Calculated properties

| Crystal | Space group | Functional | net spin moment [μB/atom] |
|---|---|---|---|
| MnSe | R-3m, rhombohedral | DFT (LDA) | 0.00 |